crystal, space group, system, theory, remark, result
Si₂N₂O/Si(001), -, "Si dangling bond (backed by three Si, a centre of the Pb family) near the interface, 0.8 Å into the Si from interface 1, total charge 0, reaction: Si• + H2 → Si-H + H", HISS + transition-state theory with a kT/h prefactor, "one path at one site in one model; the released atom ends up bonded, not free; an end point may not be fully relaxed; the same calculation in HSE06 missed its lab check", "order of magnitude, log10(k/s⁻¹), of the forward rate with zero-point vibrational energy correction at 125 °C 2.9; order of magnitude, log10(k/s⁻¹), of the forward rate with zero-point vibrational energy correction at 400 °C 7.2"
gas-phase ion-pair formation e⁻ + ZnCpCl → ZnCp⁺ + Cl⁻ + e⁻, -, -, B2GP-PLYP-D3(BJ)//ωB97X-D3(BJ), not checked against measurements, minimum energy thermochemically required for the reaction at 0 K 8.32 eV
O-site N dopant in amorphous InGaZnO (In/Ga/Zn = 1/4/1), -, "on a host O site, original nearest neighbours Ga (1.83 Å), Ga (1.87 Å) and In (2.25 Å)", DD-PBE0, "a learned potential made the glass; not checked against measurements, and a related check on crystals missed; one site in one model", "energy of reaction of ½N₂ with the oxygen vacancy of charge 0 to give a filled site of charge -1 (Fermi level at the bottom of the conduction band, negative if energetically favourable) -0.81 eV; energy of reaction of ½N₂ with the oxygen vacancy of charge +2 to give a filled site of charge -1 (Fermi level at the bottom of the conduction band, negative if energetically favourable) -2.61 eV"
"AlMe3 adsorbed on bare cubic TaN(100), distorted", -, "molecular adsorbate, areal density 0.65 nm⁻²", vdW-DF2, "the same calculation in r2SCAN+rVV10 missed its lab check; the clean slab has a lower form in this method; the thin slab distorts; the surface is metastable, as it has a lower form", adsorption energy referenced to ½ (AlMe3)2 -1.06 eV
P21/c monoclinic phase of Hf₀.₅Zr₀.₅O₂ with Sc dopants at 18.8% of cation sites and charge-neutralizing O vacancies at 4.69% of sites, -, "fully relaxed, single Hf₁₃Zr₁₃Sc₆O₆₁ SQS", r2SCAN+rVV10, not checked against measurements, shortest pseudocubic lattice parameter 5.132 Å; intermediate axis length of the pseudocubic unit cell 5.146 Å; length of the longest pseudocubic cell edge 5.283 Å
amorphous HfO2 with 6.7 OH per nm², -, "reaction O-H* + butanal → O-(butanal·H)*, 1.19 nm² cell, gas at 10 Pa", transition-state theory on HSE06-D3(BJ)//r2SCAN+rVV10, r2SCAN+rVV10 missed its lab check on sticking probabilities; one patch of a glass that a learned potential made; other bonds change too; with estimated vibrations, log10(k/s⁻¹) from the adsorbed state at 250 °C 4.9
the gas-phase ligand exchange NbCl5 + Si2H6 → NbHCl4 + SiH3SiH2Cl, -, -, ωB97M-V//ωB97X-D3(BJ), not checked against measurements, "enthalpy change of the reaction at 298 K 7.8 kJ/mol; ΔG_rxn (100 °C, 1 bar) -3.3 kJ/mol; ΔG_rxn (200 °C, 1 bar) -6.3 kJ/mol; ΔG_rxn (300 °C, 1 bar) -9.2 kJ/mol; ΔG_rxn (400 °C, 1 bar) -12.2 kJ/mol"
low-density non-crystalline InGaZnO₄ (mass density 5.53 g/cm³), -, "Zn atom (neighbours O at 1.87, 1.94, 1.95 and 2.06 Å; nearest metal Ga at 2.87 Å; 3.35 Å from the defect) at interstitial H (charge 0; as H on metal; nearest metals Zn at 1.8 Å, Zn at 1.8 Å, Zn at 2.5 Å, Zn at 2.6 Å and Ga at 2.8 Å)", r2SCAN meta-GGA, a learned potential made the glass; the structure isn't a minimum in HSE06; this form is never the stable one in HSE06, Ns↑ − Ns↓ in the atom's PAW sphere -0.001 electrons; spin-up minus spin-down p occupancy of the atom's PAW sphere 0.000 electrons; d spin density integrated over the atom's PAW sphere 0.009 electrons
reaction Ru(acac)3* + H* → Ru(acac)2* + Hacac* on Ru/Si-terminated CsCl-type RuSi(110), -, "Hacac: acetylacetone (enol), acac: acetylacetonate", rev-vdW-DF2, "this method missed its lab check; the path may rise further; only an estimate, as no saddle converged", activation energy relative to the separately adsorbed reactants 1.27 eV
RhAl, "Pm3̄m, No. 221", "freestanding 1.89 nm (110) film, 9-layer slab at 300 K, current in the [11̄0] direction", RPBE on rescaled r2SCAN geometries, not checked against measurements, Sharvin conductance per unit width 8.36 G₀/nm; ballistic conductance per unit area 0.337 ×10¹⁵ S/m²; ballistic conductance per unit area normalised by its bulk value 0.804; (σ/τ)/(σ/τ)_bulk at equal constant τ 0.701
single iridium adatom on two pseudomorphic layers of Ru on Ir(111), -, -, transition-state theory on PBEsol with r2SCAN+rVV10's prefactor, not checked against measurements; the added element's arrangement is assumed, hopping rate per path in the easiest direction at 25 °C 57 s⁻¹; hopping rate per path in the easiest direction at 100 °C 8000 s⁻¹; hopping rate per path in the easiest direction at 250 °C 2.2e+06 s⁻¹; hopping rate per path in the easiest direction at 400 °C 5e+07 s⁻¹
O-site N dopant in amorphous InGaZnO (In/Ga/Zn = 1/3/2), -, "on a host O site, original nearest neighbours Ga (1.86 Å), Ga (1.89 Å) and In (2.19 Å)", HISS, "a learned potential made the glass; not checked against measurements, and a related check on crystals missed; a single hole may be bound too weakly; one site in one model", (0/-1) defect level below the bottom of the conduction band 2.09 eV; (0/-1) defect level above the top of the valence band 1.68 eV
Pb₂ZrTiO₆, "R3m, No. 160", "substitutional indium impurity at the lead site, Wyckoff 3a site, 9-fold coordinated by O, mean neighbour distance 2.77 Å", r2SCAN with HSE06 band edges, such peaks were too low in GaN; this method missed its lab check on levels, vertical emission energy for radiative hole capture by the -1 state 0.97 eV
gas-phase electron-impact dissociative ionization e + PtBr₂(CO)₂ → PtBr(CO)₂⁺ + Br + 2e, -, -, PBE0-D3(BJ)//ωB97X-D3(BJ), not checked against measurements, minimum energy thermochemically required for the reaction at 0 K 11.22 eV
non-crystalline In-Ga oxide of metal composition In:Ga = 1:1, -, "O atom (bonded to 2 In and 1 Ga; 3.46 Å from the defect) at interstitial H (charge -1; as H on metal; nearest metals In at 1.7 Å, In at 2.0 Å, Ga at 3.2 Å, Ga at 3.5 Å and In at 3.5 Å)", HSE06 on r2SCAN geometries, such values missed their lab check; a learned potential made the glass; usually not the lowest form at this charge; includes a lasting rearrangement of the glass, C_Q(¹⁷O) 5.45 MHz
clean Co(0001), -, "reaction Hf(NMe2)4 → Hf(NMe2)3* + NMe2* (Hf(NMe2)4 = tetrakis(dimethylamido)hafnium) at a full inhibitor layer of acetylacetone (enol) (bound by Hacac → C5H7O2* + ½ H2; 2.7 per nm²), less one molecule per cell,, 1.47 nm² surface unit cell", r2SCAN+rVV10, "not checked against measurements; an unconfirmed saddle; the inhibitors move aside, over an unknown barrier", TS energy relative to separated reactants -0.46 eV; activation barrier from the adsorbed state 0.27 eV